Calculated properties

| formula | space group | system | method | calculated smallest direct gap [eV] |
|---|---|---|---|---|
| AlGa₂As₃(11-20) slab | P3m1, trigonal | 10.0 Å film | HSE06@PBE | 1.847 |